MgPdAgAu in F-43m; r2SCAN; dip position in the reflection spectrum: 410 nm; reflectance R(λ_dip): 46 %
HfP4Y2Zr in P2/m, No. 10; r2SCAN; dip position in the reflection spectrum: 710 nm; reflectance R(λ_dip): 28 %
MgRh6Zr5 in Immm, No. 71; r2SCAN; dip position in the reflection spectrum: 500 nm; reflectance R(λ_dip): 39 %
Co3La2 in P-3m1, No. 164; r2SCAN+rVV10; dip position in the reflection spectrum: 500 nm; reflectance R(λ_dip): 52 %
BiCdCs in P4/nmm, No. 129; r2SCAN+rVV10; dip position in the reflection spectrum: 430 nm; reflectance R(λ_dip): 41 %
La2PdPt3Sn2 in P3m1; r2SCAN; dip position in the reflection spectrum: 570 nm; reflectance R(λ_dip): 33 %
quadruple perovskite Cu3O12PrRu4; r2SCAN+U; dip position in the reflection spectrum: 660 nm; reflectance R(λ_dip): 17 %
IrRhY2 in P4/mmm, No. 123; r2SCAN; dip position in the reflection spectrum: 480 nm; reflectance R(λ_dip): 30 %